Calculated properties

## cubic ZnIn2S4 in Fd-3m
r²SCAN results
remark: without LO-TO splitting
highest optical phonon frequency at Γ: 357 1/cm

## Ag₃O in No. 162, conduction electrons
HSE06+SOC results
thermopower at 900 K for a doping level of 1e+18 cm⁻³: -85 uV/K
thermopower at 900 K for a doping level of 1e+19 cm⁻³: -89 uV/K
thermopower at 900 K for a doping level of 1e+20 cm⁻³: -112 uV/K
thermopower at 900 K for a doping level of 1e+21 cm⁻³: -51 uV/K

## ReO3F in P2/c, at 300 K
r²SCAN+rVV10 results
κ_L: 1.7 W/mK
lattice thermal conductivity κ_pure of isotopically pure material: 1.7 W/mK
lattice thermal conductivity at a grain size of 100 nm: 1.5 W/mK
thermal diffusivity α (lattice only): 0.77 mm²/s
isochoric volumetric heat capacity: 2.22 MJ/(m³ K)
heat-capacity-weighted anharmonic linewidth-to-frequency ratio in percent: 2.8

## YbB4 in P4/mbm
r²SCAN results
mean atomic volume: 10.1 Å3/atom

## Ag₃InTiTe₄ in No. 215
r²SCAN+rVV10 results
remark: has imaginary modes
lowest phonon frequency ω_min (imaginary shown as negative): -17 1/cm
frequency of the highest phonon mode: 271 1/cm
highest LO phonon frequency at Γ: 267 1/cm

## WO3 in Pm-3m
r²SCAN+SOC results
remark: The undoped crystal's own electrons and holes change the coefficient by 10 μV/K or more up to 10¹⁸ per cm³ at 600 K and up to 10²⁰ at 900 K, and the second set's often at heavier doping and lower temperature too. Those values, of which some even have their sign reversed, hang on the gap, and on giving electrons and holes the same relaxation time. r2SCAN usually makes a gap too narrow. HSE06 gives these bands a gap of 1.51 eV
Seebeck coefficient α at 600 K without doping: -480 uV/K
Seebeck coefficient α at 900 K without doping: -354 uV/K

## As₂Se₂S in No. 166, holes
HSE06+SOC results
thermopower at 900 K for a doping level of 1e+18 cm⁻³: 443 uV/K
thermopower at 900 K for a doping level of 1e+19 cm⁻³: 508 uV/K
thermopower at 900 K for a doping level of 1e+20 cm⁻³: 317 uV/K
thermopower at 900 K for a doping level of 1e+21 cm⁻³: 138 uV/K

## SrAgAsO₄ in No. 63, conduction electrons
r²SCAN+SOC results
largest ratio of power factor to scattering time at 300 K: 2.6 ×10¹⁰ W/(m K² s)
largest ratio of power factor to scattering time at 600 K: 7.3 ×10¹⁰ W/(m K² s)
largest ratio of power factor to scattering time at 900 K: 13 ×10¹⁰ W/(m K² s)